{"formula": "amorphous Ga2O3", "case": "Ga atom (neighbours O at 1.83, 1.86, 1.87 and 1.87 Å; nearest metal Ga at 2.78 Å; 4.01 Å from the defect) at an O vacancy (charge +1; the missing O was bonded to 3 Ga; nearest metals Ga at 1.7 Å, Ga at 2.0 Å, Ga at 2.3 Å, Ga at 3.1 Å and Ga at 3.6 Å)", "xc": "r2SCAN meta-GGA", "remark": "not checked against measurements; a learned potential made the glass; this method's Ga and In couplings were 30 to 70% too small in two measured radicals; the isotropic part lacks core polarization; this form is never the stable one in HSE06", "isotropic hyperfine parameter for ⁶⁹Ga [MHz]": 101, "⁶⁹Ga principal hyperfine coupling (smallest in magnitude) [MHz]": 98.0, "intermediate-magnitude principal component of the gallium-69 hyperfine interaction [MHz]": 98.0, "⁶⁹Ga HFC tensor principal value of greatest magnitude [MHz]": 106}
{"formula": "amorphous InGaZnO4 (cooled at 270 K/ps)", "case": "Ga atom (neighbours O at 1.84, 1.85, 1.85 and 1.90 Å; nearest metal Ga at 3.05 Å; 4.12 Å from the defect) at an O vacancy (charge +1; the missing O was bonded to 1 In, 1 Ga and 2 Zn; nearest metals Ga at 1.6 Å, Zn at 2.1 Å, In at 2.3 Å, Zn at 2.7 Å and Ga at 3.4 Å)", "xc": "HSE06 on r2SCAN geometries", "remark": "not checked against measurements; a learned potential made the glass; the structure isn't a minimum in HSE06; this method's Ga and In couplings were 30 to 70% too small in two measured radicals; the isotropic part lacks core polarization; this form is never the stable one in HSE06", "isotropic hyperfine parameter for ⁶⁹Ga [MHz]": 58.3, "⁶⁹Ga principal hyperfine coupling (smallest in magnitude) [MHz]": 53.9, "intermediate-magnitude principal component of the gallium-69 hyperfine interaction [MHz]": 54.2, "⁶⁹Ga HFC tensor principal value of greatest magnitude [MHz]": 67.0}
{"formula": "amorphous gallium-zinc oxide (5:1 Ga:Zn)", "case": "Ga atom (neighbours O at 1.89, 1.90, 1.92, 2.04 and 2.07 Å; nearest metal Ga at 2.93 Å; 4.33 Å from the defect) at an O vacancy (charge +1; the missing O was bonded to 3 Ga; nearest metals Ga at 1.8 Å, Ga at 2.0 Å, Ga at 2.3 Å, Ga at 3.2 Å and Ga at 3.7 Å)", "xc": "r2SCAN meta-GGA", "remark": "not checked against measurements; a learned potential made the glass; this method's Ga and In couplings were 30 to 70% too small in two measured radicals; the isotropic part lacks core polarization; this form is never the stable one in HSE06", "isotropic hyperfine parameter for ⁶⁹Ga [MHz]": 68.3, "⁶⁹Ga principal hyperfine coupling (smallest in magnitude) [MHz]": 66.0, "intermediate-magnitude principal component of the gallium-69 hyperfine interaction [MHz]": 66.3, "⁶⁹Ga HFC tensor principal value of greatest magnitude [MHz]": 72.7}
{"formula": "amorphous gallium-zinc oxide (2:1 Ga:Zn)", "case": "Ga atom (neighbours O at 1.84, 1.86 and 1.88 Å; nearest metal Zn at 2.62 Å; 2.4 Å from the defect) with the most spin in its sphere at an O vacancy holding one H (charge 0; as H on metal; the missing O was bonded to 2 Ga and 1 Zn; nearest metals Zn at 1.8 Å, Ga at 1.8 Å, Ga at 2.4 Å, Ga at 3.0 Å and Ga at 3.3 Å)", "xc": "r2SCAN meta-GGA", "remark": "not checked against measurements; a learned potential made the glass; this method's Ga and In couplings were 30 to 70% too small in two measured radicals; the isotropic part lacks core polarization; this form is never the stable one in HSE06", "isotropic hyperfine parameter for ⁶⁹Ga [MHz]": 1687, "⁶⁹Ga principal hyperfine coupling (smallest in magnitude) [MHz]": 1622, "intermediate-magnitude principal component of the gallium-69 hyperfine interaction [MHz]": 1625, "⁶⁹Ga HFC tensor principal value of greatest magnitude [MHz]": 1815}